First-principles data

| crystal | case | theory | ¹⁷O A-tensor eigenvalue of smallest magnitude [MHz] | ¹⁷O A-tensor eigenvalue of intermediate magnitude [MHz] | ¹⁷O HFC principal value A$_{ii}$ (greatest in magnitude) [MHz] | core spin-polarisation contribution to A$_{iso}$(¹⁷O) [MHz] |
|---|---|---|---|---|---|---|
| 4H-carborundum | Ti incorporated on the Si sublattice paired with O in an interstitial position, 4H polytype, charge +1, spin 1/2, on the quasi-cubic site of Si, about Cs symmetry, nucleus: O with 1 C at 1.37 Å, 1 Si at 1.69 Å and 1 Ti at 1.93 Å, part of the defect, 1.37 Å from the atom with the most spin | HSE06 | 5.50 | 6.97 | -28.8 | 7.44 |